Simulation summary

Ba3BiZr2O9 [P-3m1] by DFT (r2SCAN) => cell volume per atom 15.5 Å3/atom
Au2RhIn [P4/mmm] by DFT (r2SCAN) => main component V_zz of the EFG tensor at Rh -5.83 ×10²¹ V/m², asymmetry parameter of the electric field gradient at Rh 0.02, main component V_zz of the EFG tensor at In 8.13 ×10²¹ V/m², asymmetry parameter of the electric field gradient at In 0.00, unsigned quadrupole coupling constant (QCC) of In 152 MHz, position of the highest-frequency peak in the indium NQR spectrum 25.3 MHz
MnVSbO6 [Pbcn] by r2SCAN+U shifted to the HSE06 gap => calculated optical absorption onset relative to E_g 0.48 eV, energy at which direct absorption first reaches 10 per micrometre 2.83 eV, direct-transition absorption coefficient α(589 nm) 0.00 per μm, limiting efficiency of a 0.5-micrometre-thick solar cell based on the direct absorption spectrum 9.6 %
Ti4Pt3Cu4 [Immm] by DFT (r2SCAN) => average atomic basin volume of titanium from Bader analysis 9.8 Å³, average atomic basin volume of platinum from Bader analysis 20.6 Å³, average atomic basin volume of copper from Bader analysis 13.5 Å³
ordered NaI0.8Br0.2 [I4/mmm] by r2SCAN+rVV10 => E_form -1.53 eV atom⁻¹
Nb5O9 [P-1] by DFT (r2SCAN) => stiffness matrix element C11 223 GPa, stiffness matrix element C12 147 GPa, stiffness matrix element C13 151 GPa, stiffness matrix element C22 317 GPa, stiffness matrix element C23 151 GPa, stiffness matrix element C33 349 GPa
Mg3Pd5 [Pbam] by DFT (r2SCAN) => interband ε_2 at 0.5 eV 71, interband ε_2 at 0.75 eV 30, interband ε_2 at 1 eV 32, interband ε_2 at 1.25 eV 39, interband ε_2 at 1.5 eV 25, interband ε_2 at 2 eV 16
VAsP [C2/m] by DFT (r2SCAN) => interband ε_2 at 3 eV 23, interband ε_2 at 5 eV 19
Ba2YbSbO6 [Fm-3m] by DFT (r2SCAN) => shear modulus 86.7 GPa, E-modulus 217 GPa, negative ratio of transverse to axial strain 0.25, density ρ 7.51 g cm⁻³, K 147 GPa, universal anisotropy index (5G_V/G_R + K_V/K_R − 6) 0.12
PuB4O8 [C2/c] by hybrid DFT (HSE06) => calculated bandgap energy 2.98 eV
Hg2SiS4 [I-42m] by r2SCAN+rVV10 => hole effective mass in the ab plane 1.3 mₑ, hole effective mass along the c axis 0.53 mₑ
LiUVO6 [P-1] by r2SCAN shifted to the HSE06 gap => RI at 589 nm (vibration direction 39° from b) 1.90, index of refraction at 589 nm along a principal axis tilted 47° from a 1.93, n (λ = 589 nm, E at 39° to c) 1.97